{"formula": "RbAgO", "sg": "I4/mmm", "case": "Pb substituting for Ag, 1 in 12", "xc": "PBEsol", "ΔE_sub [eV]": 0.45}
{"formula": "Hf4CN3", "sg": "Pm-3m, No. 221", "case": "neutral vacant Hf site (next to 6 N), calculated in a cell of 32 atoms", "xc": "AM05", "average DOS within approximately ±0.4 eV of the Fermi level [states/eV per atom]": 0.220}
{"formula": "CdAl", "sg": "R-3m, No. 166", "case": "(10-10) surface plane, 5.1 Å thick layer", "xc": "PBEsol", "work function φ [eV]": 4.04}
{"formula": "zinc-blende AlAs", "sg": "F-43m", "case": "(110) surface, 10.1 Å film", "xc": "PET-OMat-S (machine-learned potential)", "surface energy σ [J m⁻²]": 0.71}
{"formula": "CoB", "sg": "Pnma, No. 62", "case": "(100) surface plane, 10.2 Å thick layer", "xc": "LDA", "work function φ [eV]": 4.32}
{"formula": "IrSb3", "sg": "Im-3", "case": "Si substituting for Sb, 1 in 24", "xc": "r2SCAN", "a-axis length [angstrom]": 9.290, "⟨d⟩ from the doped site to its 4 NNs [angstrom]": 2.638, "relative change in mean atomic volume [%]": -1.189}
{"formula": "Th2SeS5", "sg": "Pm, No. 6", "case": "2D sheet, 1L", "xc": "rVV10", "conduction-band effective mass [m_e]": 0.35}
{"formula": "Fe3Ge2", "sg": "P-6m2, No. 187", "case": "(11-20) surface plane, 3.9 Å thick layer", "xc": "PBEsol", "surface energy σ [J m⁻²]": 1.68}